Simulation summary

pyrochlore-type Sc2Si2O7, -1% equibiaxial strain in (111) by DFT-HSE06 -> theoretical band gap 5.7 eV
Si3GeC6 in No. 8, +0.75% equibiaxial strain in (100) by PET-MAD-S 1.6 (machine-learned potential) (remark: without LO-TO splitting) -> highest zone-center phonon 971 cm-1
CoMo3 in No. 223 by DFT-r2SCAN (remark: doubtful) -> lowest optical phonon at the zone centre (negative if imaginary) 123.1 cm⁻¹
SnHfSr2O6 in No. 12 by DFT-HSE06 -> theoretical band gap 5.9 eV
Ge2Sn4SiC in Amm2, +0.8% uniaxial strain along [100] by DFT-HSE06 -> lowest optical phonon at the zone centre (negative if imaginary) 47.59 cm⁻¹
AgTi6Ge in No. 187, lattice fixed to that of Ti6AgSn by DFT-HSE06 (remark: doubtful: the average over energy may be far from the value at the Fermi level itself, and can even change the other way) -> density of states within about 0.2 eV of the Fermi level 0.712 states/eV per atom
Ge3N4 in P31c by DFT-r2SCAN -> volume 12 Å³/atom
AlInScN3 in No. 156 by DFT (LDA) -> hole mass (harmonic mean over directions) 0.677 m_e
MgCdSeS in Pmm2, -1.5% biaxial strain in the (001) plane by DFT-r2SCAN -> lowest optical phonon at the zone centre (negative if imaginary) 40.89 cm⁻¹
AlBiSe3 in No. 160 by TASK -> theoretical smallest direct gap 1.903 eV
La2SbTe in No. 166 by DFT-PBEsol -> elastic constant C13 48.46 GPa, elastic constant C33 79.23 GPa, elastic constant C44 51.56 GPa, Drude plasma energy (mean over directions) 3.954 eV, Drude plasma energy (in the basal plane) 3.919 eV, Drude plasma energy (along c) 4.023 eV
Cu3Sn in I4/mmm by optB88-vdW -> density of states within about 0.2 eV of the Fermi level 0.271 states/eV per atom, mean Fermi velocity 9.269 10⁵ m/s
Sn2GaFe3 in No. 191 by HSE12 -> largest spin moment on one atom 3.053 μB
Ga4In2SbP5 in No. 8 by DFT-r2SCAN -> energy of mixing from InGa2P3 and InGa2Sb3 in the Cmc21 structure 47.55 meV/atom
Sr2CuZnN in P4/mmm by MACE-MPA-0 (machine-learned potential) -> elastic constant C44 21.09 GPa, Poisson's ratio (Hill average) 0.265, longitudinal speed of sound in a polycrystal 3.962 km/s, transverse speed of sound in a polycrystal 2.241 km/s, elastic Debye temperature 263.1 K
rock-salt TaC in No. 225, -1.6% equibiaxial strain in (110) by N12 (remark: doubtful) -> energy relative to the unstrained cell 12.90 meV/atom